DFT results

Formula & Space group & System & Functional & Remark & Result \\
\hline
Ta2Pt & I4/mmm & - & EAM (force field) & doubtful: it relaxed to a cell whose proportions differ from the given one's by over 8% & volume per atom 16.8 A^3/atom \\
Tl4Rh3 & R-3m, rhombohedral & - & mBEEF & - & ΔH_f 0.08 eV atom⁻¹ \\
CrAsS4 & C2/m, monoclinic & initialized in form 1 of C2/m & hybrid DFT (HSE06) & - & theoretical VBM–CBM gap 1.43 eV \\
Mo2HfSi3C6 & P3m1, trigonal & - & PET-OMat-S (machine-learned potential) & - & single-crystal elastic constant C44 29.38 GPa; Voigt-Reuss-Hill Poisson ratio ν_VRH 0.350; longitudinal wave velocity of the polycrystalline aggregate 6.739 km/s; transverse sound velocity v_t of the polycrystalline aggregate 3.239 km/s; Debye temperature from elastic constants 470.9 K \\